First-principles data

CrMoF7 (space group P-1)
functional: r2SCAN+U+rVV10
density: 3.89 g/cm³
energy above competing phases: 12 meV/atom